Calculated properties

crystal  symmetry  functional  net magnetic moment μ [μB per atom]
MgSnAsP  No. 33  r²SCAN  0.00